Within r²SCAN, beta-BaB₂O₄ (remark: signs depend on the cell's orientation) is found to have a linear EO (Pockels) coefficient r22 of 2.93 pm/V, a linear EO (Pockels) coefficient r51 of -0.39 pm/V, a linear EO (Pockels) coefficient r13 of 0.05 pm/V and a linear EO (Pockels) coefficient r33 of -0.02 pm/V. Within r²SCAN, monoclinic U₂SrS₅ [P2₁/c] is found to have a convex hull distance ΔE_hull of 0.0 meV atom⁻¹, a cohesive energy (E_coh) of 5.46 eV atom⁻¹, a calculated density of 6.54 g/cm³ and a ΔHf (incl. SOC) of -2.021 eV atom⁻¹. Within r²SCAN, monoclinic Al₂Ca₃As₄ [C2/c] (at 600 K) is found to have a lattice thermal conductivity κL of an individual 100 nm crystallite along the a axis of 0.89 W/m·K, a grain-interior phonon thermal conductivity parallel to b at 100 nm grain size of 1.1 W/m·K and an intragrain lattice thermal conductivity along c for a grain size of 100 nm of 0.85 W/m·K. Within r2SCAN+SOC, MgZrN2 [I41/amd] (remark: The undoped crystal's own electrons and holes change the coefficient by 10 μV/K or more up to 10¹⁸ per cm³ at 900 K, and the second set's often at heavier doping and lower temperature too. Those values hang on the gap, and on giving electrons and holes the same relaxation time. r2SCAN usually makes a gap too narrow. HSE06 gives these bands a gap of 1.57 eV) is found to have a Seebeck coefficient along a at zero doping and T = 600 K of -449 uV/K, a Seebeck coefficient along a at zero doping and T = 900 K of -303 uV/K, an undoped c-axis Seebeck coefficient at 600 K of 307 uV/K and an undoped c-axis Seebeck coefficient at 900 K of 233 uV/K. Within r²SCAN, BeCdSi2As4 [I-4] (remark: signs depend on the cell's orientation) is found to have a SHG coefficient d14 of -70.7 pm/V and a SHG coefficient d31 of -8.23 pm/V. monoclinic VYOSe₂ [C2/m] (at 300 K) was studied in r²SCAN, where its third-order force as a percentage of the second-order force for classical thermal displacements equals 17, its percent of heat-carrying phonon scattering due to four-phonon processes equals 8 and its coherences' conductivity κC as a percentage of total lattice thermal conductivity equals 6. Within r²SCAN, tetragonal AlPd₂Hf₂Sb [I-42d] is found to have a Fröhlich polaron constant α of conduction electrons of 0.187, an electron polaron binding energy of 4.7 meV, a conduction-band polaron mass of 0.56 mₑ, a valence-band Fröhlich constant of 0.270, a binding energy of the hole polaron of 6.8 meV and a polaron-renormalized hole effective mass of 0.90 mₑ. Within HSE06+SOC, holes in BaGeB2Se6 [P1] is found to have a thermoelectric power at 600 K and a carrier density of 1e+18 cm⁻³ of 678 uV/K, a thermoelectric power at 600 K and a carrier density of 1e+19 cm⁻³ of 480 uV/K, a thermoelectric power at 600 K and a carrier density of 1e+20 cm⁻³ of 290 uV/K and a thermoelectric power at 600 K and a carrier density of 1e+21 cm⁻³ of 128 uV/K. orthorhombic Y₂Se₃ [Fddd] was studied in r2SCAN+SOC, where its Seebeck coefficient along a at zero doping and T = 900 K equals -376 uV/K, its intrinsic Seebeck coefficient along the b axis at 900 K equals -362 uV/K and its undoped c-axis Seebeck coefficient at 900 K equals -315 uV/K. Within PBEsol+U, tetragonal IrIn₂O₆ [P4₂/mnm] is found to have a static εr of 28.6. Sr3MnTi2O9 [P-3m1] was studied in r2SCAN+U, where its rms displacement of O along c at 298 K equals 0.084 angstrom and its root-mean-square displacement of oxygen perpendicular to the c axis at 298 K equals 0.084 angstrom. Within r2SCAN+rVV10 and r2SCAN, monoclinic Bi₂AgO₃F [P2₁/m] is found to have a frequency of the strongest IR mode of 139 cm-1, a maximum IR mode intensity of 1785 km/mol, a total integrated IR intensity of 4972 km/mol and a highest polar LO phonon frequency of 586 cm-1.